Calculated properties

Crystal & Space group & System & Theory & Average outward relaxation of the first-neighbor shell around the defect [Å] & Greatest distance moved by any host atom [Å] \\
\hline
copper zinc tin sulfide & No. 82 & neutral Sn-on-S antisite, 32-site supercell & DFT-PBE & 0.247 & 0.505 \\
WMoS2Se2 & P3m1 & neutral S-on-Mo antisite, 24-atom cell & PBE+D3(BJ) & 0.083 & 0.126 \\
PbSnZnSe3 & P3m1 & neutral Zn vacancy, 24-atom cell & rev-vdW-DF2 & 0.142 & 0.236 \\
Sn3SiGe4 & P3m1 & neutral Ge vacancy (next to 3 Ge and 1 Si), 32-atom cell & DFT-PBE & -0.276 & 0.300 \\
Sc$_4$Ir$_7$Si$_6$ & No. 229 & neutral Sc-on-Si antisite, 34-site supercell & DFT-r2SCAN & 0.078 & 0.376 \\
beta-WB & Cmcm & neutral B vacancy, 28-atom cell & DFT-PBEsol & -0.034 & 0.036 \\
HfSiS & P4/nmm & neutral Si vacancy, under -1% of biaxial strain in the (001) plane, 24-atom cell & DFT-PBEsol & -0.020 & 0.081 \\
WTiIr$_2$O$_8$ & No. 71 & neutral Ir vacancy defect, 24-site supercell & DFT-r2SCAN & 0.170 & 0.256 \\
fluorite-type NbH2 & Fm-3m & neutral Nb vacancy, 48-atom cell & DFT-r2SCAN & -0.012 & 0.012 \\
TaWSSe$_3$ & No. 156 & neutral Ta-on-W antisite, 24-site supercell & PBE+D3(BJ) & 0.025 & 0.035 \\
Ga$_5$AlAs$_6$ & No. 156 & neutral Ga-on-As antisite (site 2 of 6), 36-site supercell & DFT-PBE & 0.004 & 0.092 \\
Y3Sc2InN6 & Pm & neutral Y vacancy (site 3 of 3), 24-atom cell & DFT-PBEsol & 0.124 & 0.151 \\